DFT results

Task: estimate the DFT-PBEsol result for the (11-20) surface plane of TaSi3C4 in P3m1 (d_slab = 6.3 Å).
Answer: mean distance to the nearest neighbour 1.847 Å, distance between the film's outermost nuclei 5.011 Å and shortest distance between two atoms 1.771 Å

Q: What does DFT-PBEsol give for the (110) surface plane of W (d_slab = 6.7 Å)?
A: The mean distance to the nearest neighbour is 2.676 Å, the distance between the film's outermost nuclei is 4.324 Å and the shortest distance between two atoms is 2.676 Å.

Q: What does PBE+D3(BJ) give for a sheet of BiSbTe3 in P2/m (1 layer)?
A: The mean distance to the nearest neighbour is 3.037 Å, the height between the outermost atoms is 7.536 Å, the lattice constant a is 4.289 Å and the lattice constant b is 7.458 Å.

Q: What does DFT (LDA) give for the (001) surface plane of LiF (d_slab = 17.6 Å)?
A: The mean distance to the nearest neighbour is 1.944 Å, the distance between the film's outermost nuclei is 15.66 Å and the shortest distance between two atoms is 1.917 Å.

Task: estimate the PBE+D3(BJ) result for an isolated sheet of WMoS3Se in Cm (3-layer slab).
Answer: mean distance to the nearest neighbour 2.422 Å, height between the outermost atoms 15.62 Å and mean spacing of the layers 6.162 Å

Task: estimate the DFT-PBE result for a film, in (001) orientation, of MgSiO3 (~7 Å thick, outermost O replaced by Se).
Answer: mean distance to the nearest neighbour 1.889 Å, height between the outermost atoms 8.437 Å and distance from a replaced site to the nearest atom of the rest of the film 2.272 Å

Task: estimate the DFT-PBEsol result for the (11-20) surface of rhombohedral LaGaO3 in R-3c (11.1 Å film).
Answer: mean distance to the nearest neighbour 2.025 Å, distance between the film's outermost nuclei 10.20 Å and shortest distance between two atoms 1.885 Å

Q: What does DFT-PBE give for the (110) surface plane of IrNi2Cu in Pmmm (d_slab = 6.4 Å)?
A: The mean distance to the nearest neighbour is 2.531 Å, the distance between the film's outermost nuclei is 4.393 Å and the shortest distance between two atoms is 2.478 Å.

Q: What does DFT-PBEsol give for the (001) surface plane of Ti6GaAl5 in C2/m (d_slab = 5.9 Å)?
A: The mean distance to the nearest neighbour is 2.766 Å, the distance between the film's outermost nuclei is 3.951 Å and the shortest distance between two atoms is 2.750 Å.

Task: estimate the DFT-PBE result for the (0001) surface plane of ilmenite-type LiTaO3 (d_slab = 14.5 Å).
Answer: mean distance to the nearest neighbour 1.953 Å, distance between the film's outermost nuclei 12.68 Å and shortest distance between two atoms 1.915 Å

Q: What does DFT-PBE give for the (010) surface plane of Ba6SiGeI4 in Fdd2 (d_slab = 3.6 Å)?
A: The mean distance to the nearest neighbour is 3.266 Å, the distance between the film's outermost nuclei is 1.053 Å and the shortest distance between two atoms is 3.043 Å.

Q: What does DFT-PBE give for a film, in (110) orientation, of AgPb (~13 Å thick, outermost Ag replaced by Au)?
A: The mean distance to the nearest neighbour is 3.104 Å, the height between the outermost atoms is 10.62 Å and the distance from a replaced site to the nearest atom of the rest of the film is 3.033 Å.

Task: estimate the DFT-PBEsol result for the (001) surface plane of CoNiGeSi in P21/m (d_slab = 5.8 Å).
Answer: mean distance to the nearest neighbour 2.279 Å, distance between the film's outermost nuclei 4.610 Å and shortest distance between two atoms 2.257 Å

Task: estimate the DFT-PBE result for the (11-20) surface plane of BeTiB in P-6m2 (d_slab = 6.6 Å).
Answer: mean distance to the nearest neighbour 2.002 Å, distance between the film's outermost nuclei 5.143 Å and shortest distance between two atoms 1.831 Å

Task: estimate the DFT-PBE result for the (11-20) surface of TiTaSi2 in R-3m (7.2 Å film).
Answer: mean distance to the nearest neighbour 2.516 Å, distance between the film's outermost nuclei 5.961 Å and shortest distance between two atoms 2.454 Å

Task: estimate the DFT-PBE result for the (001) surface plane of α-MnS in Fm-3m (d_slab = 10.2 Å) (remark: not the ground state).
Answer: mean distance to the nearest neighbour 2.531 Å, distance between the film's outermost nuclei 8.002 Å and shortest distance between two atoms 2.503 Å